DFT results

Q: What does DFT-r2SCAN give for VWGe4 in P4/mmm?
A: The heat of formation is 0.01 eV per atom.

Task: estimate the DFT-PBEsol result for Ag5Cu2 in R-3m.
Answer: heat of formation 0.07 eV per atom

Q: What does MACE-MPA-0+D3(BJ) (machine-learned potential) give for K$_3$NbO$_2$S$_2$ in Fmm2, No. 42 (remark: doubtful: it relaxed to a cell whose proportions differ from the given one's by over 8%)?
A: The heat of formation is -1.82 eV per atom.

Task: estimate the HSE06+D3(BJ) result for a 2D form of HfSn$_4$S$_9$Se in Cm, No. 8 (1 layer) (remark: doubtful: it includes the strain energy of another functional's geometry).
Answer: heat of formation -0.70 eV per atom

Q: What does TM give for W$_4$Ge$_3$Si$_5$ in Amm2, No. 38?
A: The heat of formation is -0.36 eV per atom.

Task: estimate the DFT-r2SCAN result for Ga$_2$Al$_3$BSb$_4$As$_2$ in Cm, No. 8.
Answer: heat of formation -0.14 eV per atom

Task: estimate the LAK result for NaICl$_2$ in P6$_3$/mmc, No. 194 (remark: doubtful: it includes the strain energy of another functional's geometry).
Answer: heat of formation -1.25 eV per atom

Task: estimate the DFT-PBEsol result for Sc$_2$AlInN$_4$ in Pm, No. 6.
Answer: heat of formation -1.21 eV per atom